monoclinic ScWMo₄ (C2/m, monoclinic) (+1% uniaxial strain along [001]) was studied in r²SCAN, where its computed band gap equals 0.0 eV.
trigonal Ta₂CrGe₃C₆ (P3m1, trigonal) was studied in HSE, where its computed band gap equals 0.0 eV.